MnAgAu6 (Amm2) was studied in r²SCAN, where its enthalpy of formation equals -0.09 eV per atom.
Within r²SCAN, LaMnAl3 (Pm-3m) is found to have a logarithmic volume derivative of the magnetic moment of 3.47 and a bulk modulus −V(∂P/∂V) of 65.7 GPa.
Within r²SCAN, Sc6IrAu5 (Cmmm) is found to have an absorption cross section per unit volume of a small sphere in water from 400 to 700 nm of 26 μm²/μm³ and an absorption cross section per unit volume of a small sphere in water from 700 to 1350 nm of 7.9 μm²/μm³.
Within r²SCAN, Rh12Ir3Pt (P4/mmm) is found to have a Bader partial charge averaged over Rh sites of 0.07 e, a Bader partial charge averaged over Ir sites of -0.17 e and a Bader partial charge averaged over Pt sites of -0.34 e.
Within r²SCAN, Ta6PtAl (Pm-3) is found to have a tantalum 5d density of states at the Fermi energy per eV per tantalum atom of 1.12, a platinum 5d density of states at the Fermi energy per eV per platinum atom of 0.41 and an aluminum 3p density of states at the Fermi energy per eV per aluminum atom of 0.21.
AgHg2I (R3m) was studied in r²SCAN+rVV10 shifted to the HSE06 gap, where its calculated offset of the absorption onset above the band gap equals 0.26 eV, its lowest photon energy with direct absorption coefficient α_dir ≥ 10 μm⁻¹ equals 1.69 eV, its optical absorption coefficient for vertical transitions at a wavelength of 589 nm equals 28 per μm and its theoretical maximum power conversion efficiency of a 0.5 μm thick solar cell from direct absorption equals 14.5 %.
Within r²SCAN, Ba2ZnGa3Ge4 (P-4m2) is found to have a 5p-projected electron count per Ba site in the occupied bands of 5.9, an E_F-referenced center of mass of the occupied Ba 5p partial DOS of -14.09 eV, a 3d-projected electron count per Zn site in the occupied bands of 10, an E_F-referenced center of mass of the occupied Zn 3d partial DOS of -7.68 eV, a 4s-projected electron count per Ga site in the occupied bands of 1.2 and an E_F-referenced center of mass of the occupied Ga 4s partial DOS of -6.82 eV.
LaPd2ZnAl (P4/nmm) was studied in r²SCAN, where its electric field gradient (EFG) V_zz at lanthanum nuclei equals 0.90 ×10²¹ V/m², its EFG asymmetry (La) equals 0.00, its magnitude of e²qQ/h at the La site equals 4.49 MHz, its highest La NQR frequency equals 0.962 MHz, its electric field gradient (EFG) V_zz at zinc nuclei equals 1.77 ×10²¹ V/m² and its EFG asymmetry (Zn) equals 0.00.
GaCr3TiSe8 (R3m) was studied in r²SCAN, where its Ga–Se nearest-neighbor distance equals 2.42 Å, its Ti–Se nearest-neighbor distance equals 2.42 Å and its Cr–Se nearest-neighbor distance equals 2.48 Å.
RaAg2SnS4 (I222) was studied in r²SCAN+rVV10, where its ΔE_hull equals 0.0 meV per atom, its cohesive energy of the solid equals 3.88 eV per atom, its crystallographic density D_x equals 5.57 g/cc and its formation energy per atom including spin-orbit coupling equals -0.906 eV per atom.
Within r²SCAN, CaYS2 (P63/mmc) is found to have a real part of the dielectric function at 633 nm of -0.55 and an imaginary permittivity ε″ at 633 nm of 2.2.
Within r²SCAN shifted to the HSE06 gap, SrEu2V2O8 (R-3m) is found to have a real part of the refractive index at 589 nm with the electric field perpendicular to c of 2.67 and a refractive index at 589 nm for light polarized along c of 3.55.
ScMg2Rh2 (Cmmm) was studied in r²SCAN, where its scandium 3d density of states at the Fermi energy per eV per scandium atom equals 0.33 and its rhodium 4d density of states at the Fermi energy per eV per rhodium atom equals 0.17.
Within r²SCAN, SrRh6Ga12 (R-3m) is found to have a Bader partial charge averaged over Sr sites of 1.44 e, a Bader partial charge averaged over Rh sites of -0.91 e and a Bader partial charge averaged over Ga sites of 0.34 e.
Within r²SCAN, Cu3(AsO4)2 (P-1) is found to have an average QTAIM atomic volume of Cu of 10.7 Å3, an average QTAIM atomic volume of As of 7.5 Å3 and an average QTAIM atomic volume of O of 13.4 Å3.
Within r²SCAN, Y4N2S3 (C2/c) is found to have a hole effective mass m_h* at 17° from [001] of 0.95 m_0, a m* of holes at 17° from the normal to (100) of 2.7 m_0 and a b-axis hole mass m_h,b of 3.4 m_0.
AgPbBr4 (P21/c) was studied in r²SCAN+rVV10, where its average QTAIM atomic volume of Ag equals 17.9 Å3, its average QTAIM atomic volume of Pb equals 25.0 Å3 and its average QTAIM atomic volume of Br equals 36.0 Å3.
Within r²SCAN, BaPtCuAl5 (Imm2) is found to have an unscreened Drude plasma energy of 4.81 eV, a lowest unscreened intraband plasma energy over electric-field directions of 4.28 eV, a lowest bulk plasmon energy of 12.92 eV, a solar-weighted absorptance of an optically thick sample of 40 %, a luminous transmittance T_lum for a 10 nm thin film of 20 % and a bandwidth of hyperbolic dispersion of 0.00 eV.
Y2InAlC (P4/mmm) was studied in r²SCAN, where its absorption cross section per unit volume of a small sphere in water from 400 to 700 nm equals 16 μm²/μm³ and its absorption cross section per unit volume of a small sphere in water from 700 to 1350 nm equals 3.9 μm²/μm³.
Within r²SCAN+rVV10 shifted to the HSE06 gap, SrSn2I6 (C2/m) is found to have an index of refraction at 589 nm for light polarized 37° from the c-axis of 2.49, a refractive index for 589 nm light polarised at an angle of 47° to the a-axis of 2.56 and a refractive index along the b axis at 589 nm of 2.58.
Within r²SCAN, Mg8InAl2 (Imm2) is found to have an electric field gradient (EFG) V_zz at indium nuclei of -3.60 ×10²¹ V/m², an EFG asymmetry (In) of 0.06, a magnitude of e²qQ/h at the In site of 67.3 MHz, a highest In NQR frequency of 11.2 MHz, an electric field gradient (EFG) V_zz at aluminum nuclei of 0.80 ×10²¹ V/m² and an EFG asymmetry (Al) of 0.45.
Within HSE06, Ba2SbO2SBr (P21/m) is found to have a calculated direct gap E_g^dir of 3.90 eV, a calculated band gap with SOC of 3.58 eV and a calculated min. direct gap (incl. SOC) of 3.89 eV.
Within r²SCAN, Ru-99 Mossbauer data on ZrTa4Ru5 (P4/mmm) is found to have a mean isomer shift δ with respect to metallic ruthenium of 0.00 mm/s.
Within r²SCAN, HfNi2Pt (Cmcm) is found to have an average QTAIM atomic volume of Hf of 11.9 Å3, an average QTAIM atomic volume of Ni of 12.2 Å3 and an average QTAIM atomic volume of Pt of 19.1 Å3.